transition state of the gas-phase protolysis TaH3Cp2 + HI → TaH2Cp2I + H2, singlet path | ωB97X-D3(BJ) | breaking Ta–H bond length 2.63 Å | order of the breaking tantalum-hydrogen bond from Mayer analysis 0.14 | breaking H–I bond length 2.69 Å | order of the breaking hydrogen-iodine bond from Mayer analysis 0.00 | Ta···I separation in the nascent bond 3.59 Å | MBO of the forming Ta–I bond 0.45